Within r2SCAN+rVV10, NbWMo2Se8 in Imm2, #44 (remark: doubtful: the cell's symmetry or starting geometry may have kept it from a lower structure) is found to have a density of states within about 0.4 eV of the Fermi energy of 0.261 states/eV per atom.
Within MACE-MPA-0 (machine-learned potential), the (001) AuCu2 surface in I41/amd, #141 (11.5 Å film) is found to have a surface energy γ of 0.88 J m⁻².
Within r2SCAN meta-GGA, Zr2TiCo6P6 in Fmmm, #69 is found to have a theoretical density of 6.862 g/cc, a mean nearest-neighbour (NN) spacing of 2.308 Å, a unit-cell parameter a of 5.195 Å, a unit cell dimension b of 9.206 Å, a c-axis lattice parameter of 15.58 Å and an avg. distance from Zr to its 16 NNs of 2.891 Å.
gallium orthovanadate in C2/m, #12 was studied in DFT (PBEsol), where its atomic volume equals 11.3 A^3/atom.
the (100) Na2HgSnSe4 surface in I-4, #82 (16.8 Å film) was studied in DFT (PBEsol), where its valence band maximum below the vacuum level equals 5.60 eV.
Within HSE06 hybrid DFT, Ni5GeS2 in I4/mmm is found to have a computed energy band gap of 0.00 eV.
SrCu2As2 in P4/nmm was studied in DFT (PBEsol), where its formation energy from the elements equals -0.56 eV/atom.
Within SOGGA, the (110) TaCoNiAl surface in F-43m, #216 (4.2 Å film) is found to have a workfunction of 4.59 eV.
Within r2SCAN meta-GGA, a freestanding sheet of HfS2Br2 is found to have a computed largest eigenvalue gap in the neighborhood of the Fermi level of 2.130 eV and a computed gap between the highest occupied and lowest unoccupied levels of 2.130 eV.
Within r2SCAN meta-GGA, the Ag_Cd defect in CdAl2SnO6 in P-3m1, #164 (1 in 4) is found to have a unit-cell parameter a of 3.153 Å, a c-axis lattice parameter of 13.61 Å, an average bond length at the dopant site (6 nearest neighbors) of 2.245 Å and a ΔV_atom/V_atom of -0.578 %.
Ti3VC2N2 in C2/m, #12 was studied in DFT (PBEsol), where its bulk modulus B equals 295 GPa.
Within r2SCAN meta-GGA, Ta4HfB6 in P2/m, #10 is found to have a computed energy band gap of 0.00 eV.
Within HSE06 hybrid DFT, the (10-11) MgCu6Zn6 surface in P6/mmm, #191 (3.8 Å film) is found to have a workfunction of 4.06 eV.
Within r2SCAN meta-GGA, La2Ni3PtGe4 in P-4m2, #115 is found to have a unit-cell parameter a of 4.213 Å, a c-axis lattice parameter of 9.902 Å, a theoretical density of 8.876 g/cc, a mean nearest-neighbour (NN) spacing of 2.589 Å and an avg. distance from Ge to its 4 NNs of 2.448 Å.
Within SevenNet-l3i5 (machine-learned potential), the (110) Zr3Mn2Zn surface in P4/mmm, #123 (9.0 Å film) is found to have a surface energy γ of 1.29 J m⁻².
Within DFT-LDA, the (110) surface of HgGeSb2 in I-42d (9.0 Å film) is found to have a workfunction of 4.56 eV.
Within OFR2, the Ge_In defect (site 5 of 5) in In5SnSb3Te in P1, #1 (1 in 15) (remark: doubtful: it includes the strain energy of another functional's geometry) is found to have an energy of substitution of 1.27 eV.
UPt in R-3m, #166 was studied in HSE06 hybrid DFT, where its total magnetic moment per atom equals 0.67 Bohr magnetons per atom. In experiments on UPt (phase not stated), the saturation moment per atom is 0.25 μB.
Within r2SCAN meta-GGA, Hf2IrNi3Si4 in P-4m2, #115 is found to have a density of states within about 0.4 eV of the Fermi energy of 0.309 states/eV per atom.
Within DFT (PBEsol), NiAs-type barium monoxide in P63/mmc, #194 is found to have an atomic volume of 19.9 A^3/atom.
Ge substituting for In (site 3 of 3) in Ca2In8Ga in Cmmm (1 in 24) was studied in PET-MAD-S 1.6 (machine-learned potential), where its energy of substitution equals 0.30 eV.
Within rev-vdW-DF2, HfTi2S6 in C2/m is found to have a formation energy from the elements of -1.54 eV/atom.
Y4GaTeSe2 in P2/m, #10 was studied in vdW-DF3-opt2, where its density of states within about 0.4 eV of the Fermi energy equals 0.395 states/eV per atom.
The (101) surface of Sc2HfIn3 in P4/mmm (6.1 Å film) was studied in rev-vdW-DF2, where its workfunction equals 3.85 eV.
Within DFT-LDA, the (100) RuCoNi surface in I4mm, #107 (10.2 Å film) (remark: doubtful) is found to have a total magnetic moment per atom of 0.72 Bohr magnetons per atom.
the (11-20) nickel(III) fluoride surface in R-3, #148 (12.0 Å film) was studied in vdW-DF, where its workfunction equals 8.24 eV.
The C_i[0] defect in Zr4C3Si in P63/mmc, #194 (64-atom cell, from the pure elements) was studied in DFT-LDA (remark: doubtful: it includes the strain energy of another functional's geometry), where its defect formation enthalpy ΔHf equals 1.09 eV.
Within DFT (PBEsol), the (100) Fe2Co2Ni surface in I4mm, #107 (6.1 Å film) is found to have a computed energy band gap of 0.00 eV.
Within MACE-MPA-0 (machine-learned potential), FeCo4Pt5 in Pmmm, #47 is found to have a modulus of rigidity (Hill average) of 105.8 GPa, a Young's modulus (Voigt–Reuss–Hill average) of 274.9 GPa, a VRH Poisson's ratio of 0.300, a longitudinal sound speed in the polycrystalline material of 4.898 km s⁻¹, a speed of sound (shear waves, polycrystal) of 2.619 km s⁻¹ and a θD from the mean sound velocity of 364.5 K.
Within HSE06 hybrid DFT, Mg2Ag3In in Cmmm is found to have a formation energy from the elements of -0.19 eV/atom.
The Os_Ru defect (site 1 of 3) in Sc6Ru5Fe in C2/m, #12 (1 in 10) was studied in LDA (VWN), where its density of states within about 0.4 eV of the Fermi energy equals 0.962 states/eV per atom, its spin polarization near the Fermi level equals -31.69 %, its net spin magnetization integrated over the cell equals 4.518 Bohr magnetons and its maximum site-projected spin moment equals 2.110 Bohr magnetons.
The Va_S[0] defect (site 1 of 2) in AuSbS2 in P-1, #2 (32-atom cell) was studied in r2SCAN+D3(BJ), where its average nearest-neighbor outward relaxation at the defect site equals -0.284 Å and its largest displacement magnitude among host-lattice atoms equals 0.940 Å.